{"formula": "caesium lithium sulphate (CsLiSO4)", "sg": "F-43m, cubic", "xc": "r2SCANh", "calculated band gap [eV]": 6.86}